DFT results

r2SCAN+rVV10 with HSE06 band edges run on Fm-3m Ir(111) on P42/nmc HfO2(101) (remark: this method failed a lab check: a barrier's change between two metals on one substrate) finished: n-type Schottky barrier = 3.08 eV, p-type Schottky barrier = 3.23 eV
r2SCAN+rVV10 with HSE06 band edges run on TaO₂(100) (P4₂/mnm)/Lu₂O₃(110) (Ia-3) (remark: this method failed a lab check: a barrier's change between two metals on one substrate) finished: n-type Schottky barrier = 1.88 eV, p-type Schottky barrier = 3.83 eV
r2SCAN+rVV10 with HSE06 band edges run on Mg(0001) (P6₃/mmc)/MgO₂H₂(0001) (P-3m1) (remark: this method failed a lab check: a barrier's change between two metals on one substrate) finished: n-type Schottky barrier = 4.33 eV, p-type Schottky barrier = 2.21 eV; vs measured: Mg on Mg(OH)2: Schottky barrier for electrons = 2.15 eV (passive film grown on the metal, in electrolyte, internal photoemission)
r2SCAN+rVV10 with HSE06 band edges run on NiTe₂(0001) (P-3m1)/MgSb₂O₆(001) (P4₂/mnm) (remark: this method failed a lab check: a barrier's change between two metals on one substrate) finished: n-type Schottky barrier = 0.987 eV, p-type Schottky barrier = 2.29 eV
r2SCAN+rVV10 with HSE06 band edges run on Ti₂GaN(0001) (P6₃/mmc)/4H SiC(0001)B, fit 3 (remark: this method failed a lab check: a barrier's change between two metals on one substrate) finished: n-type Schottky barrier = 0.660 eV, p-type Schottky barrier = 2.48 eV
r2SCAN+rVV10 with HSE06 band edges run on PtSn(10-11) (P6₃/mmc)/TiO₂(100) (P4₂/mnm) (remark: this method failed a lab check: a barrier's change between two metals on one substrate) finished: n-type Schottky barrier = 0.466 eV, p-type Schottky barrier = 2.91 eV
r2SCAN+rVV10 with HSE06 band edges run on HfN(100) (Fm-3m)/BN(100) (F-43m) (remark: this method failed a lab check: a barrier's change between two metals on one substrate) finished: n-type Schottky barrier = 2.11 eV, p-type Schottky barrier = 3.68 eV
r2SCAN+rVV10 with HSE06 band edges run on Ta(111) (Im-3m)/Mg₄Ta₂O₉(0001) (P-3c1) (remark: this method failed a lab check: a barrier's change between two metals on one substrate) finished: n-type Schottky barrier = 1.08 eV, p-type Schottky barrier = 4.80 eV